Computed values

At the DFT-r2SCAN level, RbLiCdO2 [C2/m] (+1% biaxial strain in the (001) plane) shows a volume of 16 Å³/atom.